Simulation summary

tetragonal Tl2WO4 (I-42m); rMGGAC; hole mass (harmonic mean over directions) 0.954 m_e
trigonal RbNaZn2Sb2 (P-3m1); PBEsol; hole mass (harmonic mean over directions) 0.103 m_e; shear modulus (Hill average) 20.18 GPa; Young's modulus (Hill average) 48.89 GPa; elastic constant C11 96.05 GPa; elastic constant C12 28.67 GPa
monoclinic HgTlBiSnBr4 (Cm); r2SCAN (remark: doubtful); hole mass (harmonic mean over directions) 0.389 m_e
rhombohedral PbB2HfS6 (R-3); r2SCAN; hole mass (harmonic mean over directions) 0.634 m_e
monoclinic BeZnCd2S2Se2 (Pm); MS0; hole mass (harmonic mean over directions) 0.424 m_e; energy of mixing from BeCdSSe and ZnCdSSe in the Pmc21 structure 9.616 meV/atom
Cd3Mg2Se2Te3 (R3m); PBEsol; hole mass (harmonic mean over directions) 0.274 m_e
triclinic Ge3Se4O2 (P1); LDA; hole mass (harmonic mean over directions) 1.133 m_e
rhombohedral Cd3MgSTe3 (R3m); r2SCAN; hole mass (harmonic mean over directions) 0.273 m_e
LaYV2O8 (I-4m2); revTPSS (remark: doubtful); hole mass (harmonic mean over directions) 4.138 m_e
orthorhombic Ag2ScF5 (Immm); LDA; hole mass (harmonic mean over directions) 2.732 m_e
cubic SrCaAuSb (F-43m); TASK; hole mass (harmonic mean over directions) 0.149 m_e
BeZn3Te2S2 (C2); BLYP; hole mass (harmonic mean over directions) 0.348 m_e
tetragonal LiAgGa2S4 (I-4); r2SCAN (remark: doubtful); hole mass (harmonic mean over directions) 1.797 m_e
monoclinic Mg2Ge2P3Bi (C2); HLE16; hole mass (harmonic mean over directions) 0.289 m_e
monoclinic Cd3Ga3As3SeS2 (Cm); PBEsol; hole mass (harmonic mean over directions) 0.079 m_e
Ba2HgAsSb (P21/m); HSE03; hole mass (harmonic mean over directions) 0.140 m_e
monoclinic Si2STe2Se (Cm); rVV10 (remark: doubtful); hole mass (harmonic mean over directions) 1.120 m_e
rhombohedral InAl3P2Sb2 (R3m); r2SCAN+D4+SOC; hole mass (harmonic mean over directions) 0.231 m_e
MgCd2HgSe4 (P3m1); PBEsol (remark: doubtful: the gap is so narrow that the bands may be inverted); hole mass (harmonic mean over directions) 0.107 m_e
monoclinic SnHgS2 (C2); optB88-vdW; hole mass (harmonic mean over directions) 0.549 m_e
GaAlBN3 (Imm2); PBEsol; hole mass (harmonic mean over directions) 0.621 m_e; shear modulus (Hill average) 144.2 GPa; Young's modulus (Hill average) 359.7 GPa; Poisson's ratio (Hill average) 0.247; Vickers hardness (empirical estimate) 21.78 GPa
tetragonal CaHfN2 (I4_1/amd); r2SCAN; hole mass (harmonic mean over directions) 0.588 m_e
MgSn2S3 (I4/mmm); GLLB-SC; hole mass (harmonic mean over directions) 0.202 m_e
rhombohedral ScAuO2 (R-3m); SCAN+rVV10; hole mass (harmonic mean over directions) 0.347 m_e
orthorhombic GaAl4P2As3 (Imm2); SOGGA; hole mass (harmonic mean over directions) 0.262 m_e
trigonal Ba2CaSb2 (P-3m1); vdW-DF-cx; hole mass (harmonic mean over directions) 0.255 m_e; shear modulus (Hill average) 7.45 GPa; Young's modulus (Hill average) 20.62 GPa; elastic constant C11 40.29 GPa; elastic constant C12 29.62 GPa
rhombohedral ScIn3GaN5 (R3m); PBEsol; hole mass (harmonic mean over directions) 0.517 m_e; shear modulus (Hill average) 53.17 GPa; Young's modulus (Hill average) 142.1 GPa; elastic constant C11 231.7 GPa; elastic constant C12 104.6 GPa
CaBaTi2O6 (Amm2); PBEsol (remark: doubtful); hole mass (harmonic mean over directions) 1.289 m_e
tetragonal NaAgHgSiTe4 (I-4); HISS (remark: doubtful); hole mass (harmonic mean over directions) 0.448 m_e
monoclinic Ca3Tl3SeS2Cl3 (Cm); rVV10; hole mass (harmonic mean over directions) 0.672 m_e; shear modulus (Hill average) 12.78 GPa; Young's modulus (Hill average) 33.22 GPa; highest zone-centre vibration of the computed cell 242.3 cm⁻¹; energy of mixing from CaTlSeCl and CaTlSCl in the R3m structure -0.223 meV/atom; Poisson's ratio (Hill average) 0.300
Mg2ZnSe2Te (I-4m2); LMBJ; hole mass (harmonic mean over directions) 0.797 m_e
Mg3CdO4 (Cmmm); AM05 (remark: doubtful); hole mass (harmonic mean over directions) 1.030 m_e